Within r²SCAN ΔSCF on r²SCAN+rVV10 geometries, a surface Ru atom (bonded to 9 Ru, and to O of the adsorbate; 0.1 Å above the adsorbate-free surface's top heavy atom; one of 3 alike) beside reacted N2O (split into N2 (on Ru) and O (on Ru)) on bare Ru(0001) (coverage 0.99 per nm²) (remark: other products may be lower) is found to have a BE(Ru 3d5/2) relative to the Fermi edge with single-line experimental calibration of 279.98 eV, a Ru 3d5/2 BE shift from the substrate signal of -0.02 eV, an initial-state term of ΔEB(Ru 3d5/2) relative to the substrate line of 0.06 eV and a core-hole screening contribution to the Ru 3d5/2 BE shift relative to the substrate signal of -0.08 eV.